{"formula": "bare W(110)", "case": "surface W atom (bonded to 10 W, and to Cl and Ta of the adsorbate; 0.1 Å above the adsorbate-free surface's top heavy atom; one of 3 alike) beside reacted TaCl5 (split into Cl4Ta (on W) and Cl (on W)), coverage 0.88 per nm²", "xc": "r²SCAN ΔSCF on r²SCAN+rVV10 geometries", "remark": "its lab check passed, but had no case like this; other products may be lower", "core-level W 4f7/2 binding energy (from the Fermi level, calibrated to one measured line) [eV]": 31.36, "core-level W 4f7/2 binding-energy shift (relative to the substrate's own line) [eV]": -0.04, "initial-state part of the W 4f7/2 shift (relative to the substrate's own line) [eV]": 0.11, "final-state (screening) part of the W 4f7/2 shift (relative to the substrate's own line) [eV]": -0.15}
{"formula": "indium phosphide (InP)", "case": "point defect Sn_P, in the q = -1 charge state", "xc": "HSE06 (partly with r²SCAN force constants) + T-matrix", "remark": "not checked against measurements; the defect's scattering is probably a little low; a weak resonance can come from the cell's size", "resonant phonon-scattering frequency [THz]": 1.5}
{"formula": "hydroxylated α-Al2O3(0001) (15.3 bridging OH/nm²)", "case": "band of the O-H stretch of hydrogen-bonded OH bonded to two Al (the higher in wavenumber of 2 such; one mode per cell) at the reacting site after the step O-H* + SiMe3(NMe2) → O-SiMe3* + HNMe2, cell area 1.4 nm²", "xc": "rev-vdW-DF2", "remark": "not checked against measurements; the product may have lower forms", "infrared intensity (per cell, field normal to the surface) [km/mol]": 0.5}
{"formula": "hydroxylated m-HfO2(-111) with 2.3 terminal and 2.3 bridging OH groups per nm²", "case": "gain peak (mostly the bend of CH bonded to two C; the 2nd highest in wavenumber of 3 such) in the infrared difference spectrum (after less before, reacting groups only, field normal to the surface, 20 cm-1 line width) of the step OH* + aniline → NHPh* + H2O, cell area 1.3 nm²", "xc": "r²SCAN+rVV10", "remark": "such values missed their lab check in r2SCAN+rVV10; the product may have lower forms", "harmonic wavenumber [cm-1]": 1475}